Computed values

a-InGaZnO (In:Ga:Zn = 1:3:2), O atom (bonded to 2 In and 1 Ga; 3.48 Å from the defect) at interstitial H (charge +1; as a hydroxyl; nearest metals Ga at 2.5 Å, Ga at 2.6 Å, In at 2.9 Å, In at 3.3 Å and Zn at 3.5 Å); HSE06 on r2SCAN geometries (remark: such values missed their lab check; a learned potential made the glass); ¹⁷O NMR quadrupolar coupling parameter C_Q: 3.96 MHz
low-density a-InGaZnO$_{4}$ (ρ = 4.75 g/cm³), O atom (bonded to 2 In and 1 Ga; to 3 In and 1 Ga without the defect; 3.24 Å from the defect) at an O vacancy holding one H (charge -1; as H on metal; the missing O was bonded to 2 In, 1 Ga and 1 Zn; nearest metals Zn at 2.1 Å, Ga at 2.2 Å, In at 2.6 Å, Ga at 3.2 Å and In at 3.2 Å); HSE06 on r2SCAN geometries (remark: such values missed their lab check; a learned potential made the glass; it may ionize in a larger cell; metals trap two of the electrons, and in HSE06 such forms are almost never as stable as charge +1; includes a lasting rearrangement of the glass); ¹⁷O NMR quadrupolar coupling parameter C_Q: 2.32 MHz
amorphous In-Ga-Zn oxide (In:Ga:Zn = 1:4:1), O atom (bonded to 2 Ga and 1 Zn at 1.84 to 1.97 Å), defect-free, quenched sample 1; r2SCAN with semicore states (remark: such values missed their lab check; a learned potential made the glass); ¹⁷O NMR quadrupolar coupling parameter C_Q: 4.48 MHz
a-InGaZnO (In:Ga:Zn = 3:1:2), O atom (bonded to 2 In and 1 Ga at 1.83 to 2.11 Å), defect-free, melt-quenched sample 2; LAK on r2SCAN geometries (remark: such values missed their lab check; a learned potential made the glass); ¹⁷O NMR quadrupolar coupling parameter C_Q: -4.42 MHz
a-InGaZnO (In:Ga:Zn = 1:2:1), O atom (bonded to 3 Ga; 2.93 Å from the defect) at an O vacancy holding one H (charge +1; as H on metal; the missing O was bonded to 3 Ga; nearest metals Ga at 1.7 Å, Ga at 2.7 Å, Zn at 3.2 Å, Ga at 3.3 Å and Zn at 3.5 Å); r2SCAN (remark: such values missed their lab check; a learned potential made the glass); ¹⁷O NMR quadrupolar coupling parameter C_Q: 4.98 MHz; asymmetry parameter of the nuclear quadrupole interaction: 0.73
amorphous oxide of In and Zn in the atomic ratio 1:3, O atom (bonded to 1 In and 3 Zn; 2.71 Å from the defect) at an O vacancy holding one H (charge -1; as H on metal; the missing O was bonded to 1 In and 3 Zn; nearest metals Zn at 1.5 Å, Zn at 1.8 Å, In at 2.0 Å, Zn at 2.5 Å and Zn at 3.1 Å); LAK on r2SCAN geometries (remark: such values missed their lab check; a learned potential made the glass; it may ionize in a larger cell; metals trap two of the electrons, and in HSE06 such forms are almost never as stable as charge +1); ¹⁷O NMR quadrupolar coupling parameter C_Q: 1.39 MHz
a-InGaZnO (In:Ga:Zn = 1:1:2), O atom (bonded to 1 Ga and 3 Zn; 3.92 Å from the defect) at an O vacancy holding two H (charge +2; as one H on metal and a hydroxyl; the missing O was bonded to 1 In, 1 Ga and 2 Zn; nearest metals In at 2.0 Å, Zn at 2.2 Å, Zn at 2.4 Å, Ga at 2.6 Å and Zn at 3.5 Å); HSE06 on r2SCAN geometries (remark: such values missed their lab check; a learned potential made the glass; includes a lasting rearrangement of the glass); ¹⁷O NMR quadrupolar coupling parameter C_Q: -3.13 MHz
amorphous oxide of Ga and Zn in the atomic ratio 1:1, O atom (bonded to 2 Ga and 1 Zn; 3.91 Å from the defect) at interstitial H (charge -1; as a hydroxyl; nearest metals Ga at 2.3 Å, Zn at 2.5 Å, Zn at 2.8 Å, Zn at 2.9 Å and Zn at 3.0 Å); HSE06 on r2SCAN geometries (remark: such values missed their lab check; a learned potential made the glass; metals trap two of the electrons, and in HSE06 such forms are almost never as stable as charge +1; includes a lasting rearrangement of the glass); ¹⁷O NMR quadrupolar coupling parameter C_Q: 4.44 MHz